DFT results

DFT (r2SCAN) gives substitutional P on Al sites at the (101)[010] symmetric tilt grain boundary of θ-phase CuAl₂ (one solute atom per 0.92 nm²) (remark: not checked against measurements; a lower structure of the clean boundary exists) a segregation energy from a substitutional site in bulk CuAl2 (negative if bound) (most stable site) of -0.25 eV.
DFT (r2SCAN) predicts that Cl substituting for Al at the coincidence interface of Al-terminated θ-CuAl2(001) with O-terminated α-quartz SiO2(0001) (one solute atom per 1.08 nm², matched at 3:5 surface cells, rotated by 15°, SiO2 strained by 3.5% and -0.4%) (remark: not checked against measurements; an idealized interface, with no sites tried inside the SiO2; the partner has distorted; the solute relaxes over 1 Å off that site) has a segregation energy from a substitutional site in bulk CuAl2 (negative if bound) (most stable site) of -3.03 eV.